First-principles data

| Compound | Symmetry | Case | Theory | Result |
|---|---|---|---|---|
| Co2NbGe2 | P4/mbm | - | hybrid DFT (HSE06) | calculated band gap 0.00 eV |
| orthorhombic SnMg5Se4Te2 | Pmm2 | - | DFT-LDA | density of states within about 0.4 eV of the Fermi level 0.213 states/eV per atom |
| Ta4Ga3Al | Pmm2 | - | PET-OMat-S (machine-learned potential) | lowest optical phonon at the zone centre (negative if imaginary) 36.45 cm⁻¹ |
| Hg2ZnSb2 | P3m1 | -0.5% biaxial strain in the (0001) plane | hybrid DFT (HSE06) | density of states within about 0.2 eV of the Fermi level 0.326 states/eV per atom |
| monoclinic SbIn3Se6 | P2_1/m | on the lattice of SbIn3S6 | hybrid DFT (HSE06) | calculated band gap 1.58 eV |
| tetragonal Cu8Ge | I4/mmm | at 10 GPa | DFT (r2SCAN) | change in volume -5.495 % |
| BaZn2O3 | Immm | - | DFT-LDA | bulk modulus 144 GPa |
| orthorhombic Sc2YGe4 | Immm | - | DFT (PBEsol) | bulk modulus 87 GPa |